DFT results

formula & symmetry & system & theory & volume [Å³ per atom] \\
\hline
rhombohedral SnSi$_6$C$_7$ & R3m, No. 160 & +2% (0001) biaxial strain & r²SCAN & 11.5 \\